DFT results

| Formula | Space group | Functional | Result |
|---|---|---|---|
| Rb$_2$TeCl$_4$I$_2$ | I4/m, tetragonal | AM05 | effective mass of electrons 0.66 m0 |
| K2SCl6 | C2/m | PBEsol | calculated largest eigenvalue gap in the neighborhood of the Fermi level 1.971 eV; calculated HOMO-LUMO gap 1.971 eV |